[DD-PBE0 on r²SCAN geometries] an extra Cd atom in hydrogenated amorphous silicon nitride (SiN:H) with 20% H, Fermi level at mid-gap (remark: not checked against measurements; the glass is a bond-switching model; no lower charge was tried): q of the most stable charge state = 0.00 e
[PBE0-D3(BJ)/SMD//B3LYP-D4] aqueous Si-C bond breaking with water as the reactant (Si(OH)F2-CH2SiH3 cluster for SiC or SiCO), associative pathway in pure water, 3 extra explicit H2O (remark: this method missed its lab check; in ωB97M-V/SMD it lies below a neighboring minimum, so is no barrier from that side): Gibbs free energy change at 25 °C from the separated reactants to transition state 1 (Si-O bond-forming step) = 37.8 kJ mol⁻¹
[optB88-vdW//rev-vdW-DF2] Ti(HN(CH3)2)(N(CH3)2)(NH2) adsorbed on N/Ti-terminated TiN(100) (remark: the same calculation in rev-vdW-DF2 missed its lab check): ΔEf [Ti(s), CH4(g), NH3(g), H2(g) reference] = 0.45 eV
[PBEsol on r²SCAN+rVV10 geometries] a free-standing (111) film of 2 cation layers cut from cubic P-43m ZrO2, bare (remark: not checked against measurements): E(parent bulk) − E(monoclinic P21/c bulk) = 100.1 meV per cation
[ωB97X-D3(BJ)] gaseous Ta(NtBu)(NEt2), name: (tert-butylimido)(diethylamido)tantalum: shortest central atom–ligand distance d(Ta–N) = 1.745 angstrom, maximum Ta–N distance (central atom to ligand) = 1.938 angstrom, angle subtended at Ta by two N atoms = 108 deg
[rev-vdW-DF2] Rh(CH3NC(CH2)NCH3)(CO)2 adsorbed on Si-terminated MnP-type RhSi(011) (axes b < a < c): closest Rh(ads)–Si(surf) contact = 2.40 angstrom, nearest-neighbour distance from adsorbate Rh to surface Rh = 2.79 angstrom, closest C(ads)–Si(surf) contact = 1.96 angstrom, closest N(ads)–Si(surf) contact = 1.83 angstrom, closest C(ads)–Rh(surf) contact = 2.05 angstrom, adsorbate C–C bond length = 1.49 angstrom
[LC-ωPBE-D3(BJ)/SMD//B3LYP-D4] Ge-Ge scission by H2O(l) (Ge model cluster: Ge(GeH3)3-GeH3), direct mechanism in pure water, no adduct, 3 extra explicit H2O (remark: this method missed its lab check; the change with temperature is unreliable; rough, as its top isn't a saddle; ωB97M-V's barriers for Ge and SiGe are far above those from measured etch rates): common logarithm of the transition-state theory (TST) rate per bond per second in pure water at 80 °C = -17.8, common logarithm of the transition-state theory (TST) rate per bond per second in pure water at 160 °C = -13.4
[r²SCAN+rVV10] wurtzite AlN(0001) sandwiched between short-circuited W-terminated WN(0001) electrodes, 8 cation monolayers, NiAs-structured WN epitaxially strained to the film, atomically sharp interfaces, single domain, layers counted from the interface P points away from (remark: not checked against measurements): average Bader charge of the cations in cation plane 7 = 2.40 e, average Bader charge of the cations in cation plane 8 = 2.23 e
[LAK on r²SCAN geometries] amorphous In-Ga-O with In:Ga = 1:2, In atom (bonded to 6 O; 3.64 Å from the defect) at interstitial H (charge -1; as H on metal; nearest metals In at 1.8 Å, In at 2.0 Å, Ga at 2.8 Å, In at 3.0 Å and In at 3.6 Å) (remark: such values missed their lab check, which had only other elements; a learned potential made the glass; usually not the lowest form at this charge; includes a lasting rearrangement of the glass): C_Q (e²qQ/h) of ¹¹⁵In = 150 MHz
[r²SCAN] cubic CoSi2 (Fm-3m), isolated 0.61 nm thick (111) slab, 6-atomic-layer slab, Si-terminated on both sides, unrelaxed spacing of 0.77 Å to the subsurface Co layer, T = 300 K, transport along [10-1], projected onto atomic spheres: G_layer/G_total (ballistic, layer 1 from the top, Si) = 6.5 %, G_layer/G_total (ballistic, layer 2 from the top, Co) = 38.9 %, G_layer/G_total (ballistic, layer 3 from the top, Si) = 4.6 %
[r²SCAN] amorphous In-Ga-Zn oxide (In:Ga:Zn = 1:4:1), In atom (neighbours O at 2.08, 2.21, 2.25, 2.27 and 2.30 Å; nearest metal Ga at 2.76 Å; 2.13 Å from the defect) with the most spin in its sphere at an O vacancy (charge +1; the missing O was bonded to 1 In, 2 Ga and 1 Zn; nearest metals In at 2.1 Å, Ga at 2.4 Å, Zn at 2.6 Å, Ga at 2.8 Å and Zn at 3.2 Å) (remark: not checked against measurements; a learned potential made the glass; this method's Ga and In couplings were 30 to 70% too small in two measured radicals; the isotropic part lacks core polarization; this form is never the stable one in HSE06): isotropic hyperfine constant A_iso of ¹¹⁵In = 3638 MHz, weakest principal hyperfine coupling to the indium-115 nucleus = 3551 MHz, A_mid(¹¹⁵In) (hyperfine principal value of intermediate magnitude) = 3555 MHz, strongest principal hyperfine coupling to the indium-115 nucleus = 3808 MHz
[collision theory for hard spheres 5 Å across] gas-phase oxidative addition Rh(C2H4)(acac) + SiH4 → RhH(C2H4)(SiH3)(acac), acac: acetylacetonate (remark: not checked against measurements; no saddle was found, and the real rate may be far lower; one step's saddle wasn't found in DFT; may be far slower at low pressure): decadic logarithm of an upper limit on the reaction rate constant in cm³ per molecule per second at 100 °C in the high-pressure limit = -9.4, decadic logarithm of an upper limit on the reaction rate constant in cm³ per molecule per second at 200 °C in the high-pressure limit = -9.3, decadic logarithm of an upper limit on the reaction rate constant in cm³ per molecule per second at 300 °C in the high-pressure limit = -9.3, decadic logarithm of an upper limit on the reaction rate constant in cm³ per molecule per second at 400 °C in the high-pressure limit = -9.3
[RPBE//rev-vdW-DF2] NH2/Ir(211), surface cell area 1.09 nm²: adsorbate formation energy averaged over the layer, 12.8 nm⁻², with chemical potentials set by NH3(g) and H2(g) = 0.48 eV
[r²SCAN+rVV10] wurtzite CoO(0001) with 5.7 bridging OH per nm² (a model of native cobalt oxide), tetrakis(dimethylamido)hafnium adsorbed on a full inhibitor layer of aniline (bound by aniline + OH* → C6H6N* + H2O; 3.6 per nm²), less one molecule per cell,, 1.40 nm² supercell: shortest distance from the molecule's Hf to an inhibitor's H = 3.18 angstrom, h(Hf) of the precursor above the uppermost heavy atom of the unperturbed layer = 1.4 angstrom, net Bader charge on the adsorbed molecule = -0.01 e
[HSE06] hexagonal La2O3 (P-3m1), Si on La's site, in its lowest form at each charge (remark: not checked against measurements): ε(+1/-1) − E_VBM at ΔV/V = -1.5% (hydrostatic) = 4.730 eV, ε(+1/-1) − E_VBM at ΔV/V = +1.5% (hydrostatic) = 4.661 eV, thermodynamic transition level ε(+1/-1) relative to the valence band maximum under -2% biaxial strain in the (001) plane = 4.945 eV, thermodynamic transition level ε(+1/-1) relative to the valence band maximum under +2% biaxial strain in the (001) plane = 4.361 eV, (+1/-1) charge transition level above the VBM at -1% strain under uniaxial stress along [100], most favorable defect orientation = 4.678 eV, (+1/-1) charge transition level above the VBM at +1% strain under uniaxial stress along [100], most favorable defect orientation = 4.653 eV
[r²SCAN+rVV10] (101) surface of α-cristobalite SiO2 with Si-CH3 groups at a coverage of 4.9 nm⁻², surface Si atom (bonded to 3 O, and to N of the adsorbate; 2.1 Å below the adsorbate-free surface's top heavy atom) beside reacted Sn(NMe2)4 (split into C7H21N3Sn (with CH3 from the slab, with no bond to the surface) and C2H6N (on Si)), adsorbed at an areal density of 0.61/nm² (remark: other products may be lower): Si-O bond length (min) = 1.61 angstrom, largest bond length d(Si–O) = 1.63 angstrom, d(Si–N_ads) = 1.70 angstrom
[PBE0-D3(BJ)//ωB97X-D3(BJ)] GaBr2 + F⁻ channel of DEA to gaseous GaFBr2 (remark: not checked against measurements): thermochemical reaction threshold ΔE(0 K) = 1.71 eV
[r²SCAN+rVV10] Nb single atom on free-standing 1L h-BN with a four-atom vacancy cluster (one N plus three neighbours) whose 6 rim atoms are substituted by O, transition state for permeation through the layer (remark: the top is a crossing of two electronic states): distance of the atom from the monolayer mid-plane = 0.52 angstrom, QB(Nb) = 0.60 e, local magnetic moment on the Nb atom from Hirshfeld partitioning = 3.19 Bohr magnetons, total magnetic moment = 5 Bohr magnetons, minimum Nb–O distance = 2.34 angstrom, distortion energy of the sheet = 0.19 eV
[r²SCAN + a Boltzmann size-effect model] D022 Al3Ti (I4/mmm), D0_22 phase, single-crystalline, specularity parameter p = 0, average over crystal orientations (remark: not checked against measurements; its bulk resistivity comes from a calculation that missed its lab check): resistivity at 295 K for a film thickness of 5 nm = 22.4 μΩ cm, resistivity at 295 K for a film thickness of 10 nm = 16.2 μΩ cm, resistivity at 295 K for a film thickness of 20 nm = 12.8 μΩ cm, resistivity at 295 K for a film thickness of 50 nm = 10.7 μΩ cm
[r²SCAN] amorphous form of InGaZnO4, Ga atom (neighbours O at 1.88, 1.90, 1.96 and 2.00 Å; H at 1.68 Å; nearest metal In at 2.95 Å; 1.68 Å from the defect) at an O vacancy holding two H (charge +2; as one H on metal and a hydroxyl; the missing O was bonded to 2 In, 1 Ga and 1 Zn; nearest metals Ga at 2.0 Å, In at 2.2 Å, Zn at 2.5 Å, In at 2.5 Å and Zn at 3.2 Å) (remark: such values missed their lab check; a learned potential made the glass): ⁷¹Ga quadrupole coupling C_Q (eQV_zz/h) = -8.9 MHz, EFG asymmetry parameter η = 0.68
[scalar-relativistic r²SCAN] isolated Mn⁰–I⁰ atom pair, lowest-lying state found, taken as positive with the positive pole at I: μ(R = 2.2 Å) = -0.59 D
[ωB97M-V//ωB97X-D3(BJ)] gas-phase dissociative ionization e⁻ + MgCl(OMe) → Mg(OMe) + Cl⁺ + 2 e⁻ (remark: not checked against measurements): thermochemical reaction threshold ΔE(0 K) = 17.86 eV
[optB88-vdW//rev-vdW-DF2] Al(CH3)2Cl* → Al(CH3)Cl* + CH3* on Al/Ir-terminated IrAl(110) (remark: the same calculation in rev-vdW-DF2 missed its lab check; only an estimate, as no saddle converged): ETS − EIS, with the adsorbed reactant as initial state = 0.11 eV, ETS − E(gas-phase reactant) = -1.75 eV
[rev-vdW-DF2] splitting of chemisorbed WO2F into adsorbed WO2 and a fluorine adatom on Si-terminated WSi2(112) with the tetragonal structure (remark: this method puts whole depositions too far uphill; the surface itself rearranges): energy change of the surface reaction, each species adsorbed on its own = -0.51 eV
[DLPNO-CCSD(T)/CBS//B3LYP-D4 plus ωB97M-V/SMD solvation with no outer waters] aqueous complexation reaction [TiO(H2O)5]2+ + C3H4O4 = [TiO(C3H4O4)(H2O)4]2+ + H2O, ligand, in any protonation state: malonate (remark: not checked against measurements, and ωB97M-V/SMD's mean absolute error on binding constants is 8.1 log units): log Keq at 25 °C = -4.1
[PBE0-D3(BJ)//ωB97X-D3(BJ)] gas-phase dissociation SnMe(OH) → Sn(OH) + CH3 (remark: not checked against measurements): bond dissociation energy (BDE) at 0 K = 2.40 eV
[RPBE + transition-state theory with r²SCAN vibrations] tetragonal Al3Zr (I4/mmm), complex of one Zr atom on an Al site and one Al vacancy, tetragonal D0₂₃ phase, Pearson symbol tI16 (remark: the same calculation in r2SCAN missed its lab check on diffusion in compounds): base-10 logarithm of the point-defect diffusivity (cm²/s) at 300 °C for migration within the basal plane = -13.1
[transition-state theory on r²SCAN+rVV10] a-Si3N4 with 4.3 NH2/nm² and 4.3 NH/nm², reaction [C11H19O2]* + Ru(tmm)(CO)3 → [C11H19O2]Ru(tmm)(CO)2* + CO (Ru(tmm)(CO)3 = tricarbonyl(trimethylenemethane)ruthenium) at a full inhibitor layer of 2,2,6,6-tetramethyl-3,5-heptanedione (enol) (bound by Hthd + NH2* → C11H19O2* + NH3; 1.7 per nm²), cell footprint 1.16 nm², gas pressure set to 10 Pa (remark: not checked against measurements; an unconfirmed saddle; its edge-sharing tetrahedra may be unusually reactive; one patch of a glass that a learned potential made; the slab has a lower form; with estimated vibrations): log10 of the net rate per site in s⁻¹ at 150 °C, ignoring competing reactions = -25.4, log10 of the net rate per site in s⁻¹ at 250 °C, ignoring competing reactions = -20.6, log10 of the net rate per site in s⁻¹ at 350 °C, ignoring competing reactions = -17.3
[PBEsol] non-polar orthorhombic (Pbcn) Hf0.5Zr0.5O2 with Ce on 6.25% of the cation sites, clamped to the polar phase's (001) plane at -3% biaxial strain, in its own lowest orientation, one quasi-random Hf15Zr15Ce2O64 cell (remark: not checked against measurements): energy relative to the polar o-phase (Pca2_1) film = 22.9 meV per formula unit
[B2GP-PLYP-D3(BJ)//ωB97X-D3(BJ)] C2F4 + H⁻ channel of DEA to gaseous CHF2CF2, parent molecule: 1,1,2,2-tetrafluoroethyl radical (remark: not checked against measurements): thermochemical reaction threshold ΔE(0 K) = 1.62 eV
[ωB97X-D3(BJ)] gaseous In(acac)⁻, doublet, anion of: (acetylacetonato)indium (remark: the ion is at best metastable): distance from central In to ligand O = 2.130 angstrom, angle subtended at In by two O atoms = 90 deg
[optB88-vdW//r²SCAN+rVV10] non-crystalline HfO2 with 6.7 surface OH groups per square nanometer, reaction [C2H5O]* + HfCl4 → Cl* + [C2H5O]HfCl3 at a full inhibitor layer of ethanol (bound by EtOH + OH* → C2H5O* + H2O; 5.9 per nm²), less one molecule per cell,, 1.19 nm² supercell (remark: not checked against measurements; from a constrained structure, not a true saddle; one patch of a glass that a learned potential made; the top may be a constrained point on the way into the layer): ΔE‡ relative to the separated reactants = -0.61 eV